Calculated properties

Q: What does r2SCAN meta-GGA give for Ni7Pt24Pb (Pm-3m)?
A: The formation energy from the elements is -0.07 eV/atom.

Q: What does r2SCAN meta-GGA give for a V3O7(110) slab (P4/nmm, No. 129)?
A: The WF is 5.39 eV.

Q: What does r²SCANh give for CaUZr22O24N16 (Pm, No. 6)?
A: The volume per atom is 14.4 Å³/atom.

Q: What does HSE06 hybrid DFT give for Sr7Sn(BO3)6 (R-3, No. 148)?
A: The net magnetic moment μ is 0.00 μB per atom.

Task: estimate the DD-RSH-CAM with spin-orbit coupling result for KBaZrNbO6 (F-43m, No. 216).
Answer: computed bandgap energy 4.68 eV

Task: estimate the r²SCAN+rVV10 result for the (100) surface of GeNb2Se4 (P21/c).
Answer: surface energy 0.16 J/m²

Task: estimate the r2SCAN meta-GGA result for Lu3Sc2Ga3O12 garnet (remark: without LO-TO splitting).
Answer: top zone-centre optical mode 749 cm⁻¹

Q: What does r2SCAN meta-GGA give for BaZnAl4Si2 (P4/mmm)?
A: The G is 30 GPa and the modulus of elasticity is 76 GPa.

Q: What does HSE06, as a correction to r²SCAN+rVV10 give for the (100) surface of BaH2S4 (P21)?
A: The HSE06 ionization potential of the most stable surface is 5.30 eV and the E_vac − E_C (HSE06) is 2.93 eV.

Task: estimate the r²SCAN+rVV10 result for KCu2GeSe4 (I-42m, No. 121) (remark: the magnetic order is undecided).
Answer: net magnetic moment μ 0.04 μB per atom

Task: estimate the r²SCAN+rVV10 result for Cs2LiScAs2 (P-4m2, No. 115).
Answer: net magnetic moment μ 0.00 μB per atom

Q: What does r²SCAN+rVV10 give for a post-perovskite CaPtO3(010) slab?
A: The surface energy is 1.90 J/m².

Task: estimate the r2SCAN meta-GGA result for NaRh2H7 (Cmmm).
Answer: crystal density 4.81 g/cm3, decomposition energy (negative if stable) 26 meV/atom, cohesion energy 2.98 eV/atom and density of states at the Fermi energy 0.13 per eV per atom

Q: What does r2SCAN meta-GGA give for NiPd (Fd-3m, No. 227)?
A: The net magnetic moment μ is 0.51 μB per atom.

Q: What does r²SCAN+rVV10 give for AcCuBi2 (I4/mmm)?
A: The net magnetic moment μ is 0.00 μB per atom.

Q: What does r2SCAN meta-GGA give for Gd4CuHf2O12 (P-1, No. 2)?
A: The largest atomic magnetic moment is 6.85 Bohr magnetons, the magnetization is 0.05 T and the energy of the lowest non-ferromagnetic order relative to the ferromagnetic state is -6 meV per magnetic atom.

Experimentally, ReSi (P213) has a formation enthalpy of -52.7 kJ/mol (cubic, 298 K, uncertainty 20.9 kJ/mol).
Task: estimate the DFT (PBEsol) result for FeSi-type ReSi.
Answer: formation energy from the elements -0.36 eV/atom

Q: What does r2SCAN meta-GGA give for Ca3Al (Pm-3m, No. 221)?
A: The formation energy from the elements is -0.05 eV/atom.

Q: What does r²SCAN+rVV10 give for IrN2 (P21/c)?
A: The formation energy from the elements is 0.22 eV/atom.

Task: estimate the r2SCAN meta-GGA result for CaBiAlTiO6 (R3, No. 146).
Answer: G 88 GPa and modulus of elasticity 218 GPa

Task: estimate the r²SCAN+U result for delafossite YCuO2 (R-3m).
Answer: crystal density 4.99 g/cm3 and decomposition energy (negative if stable) 16 meV/atom

Task: estimate the r2SCAN meta-GGA result for a Ca3TeO6(10-1) slab (P21/c, No. 14) (remark: perhaps lowered by a distortion).
Answer: surface energy 1.34 J/m²

Q: What does derived from HSE06, and from the study of doping limits (r²SCAN, against HSE06's band edges) give for Al4SiC4 (Pnma)?
A: The width of the Fermi-level window between the doping limits is 0.40 eV.

Task: estimate the PBEsol against the same mixture relaxed again result for Pd15CuBeBi7 (P1) (compare: mixture).
Answer: ΔE vs. competing-phase mixture (PBEsol) 65 meV/atom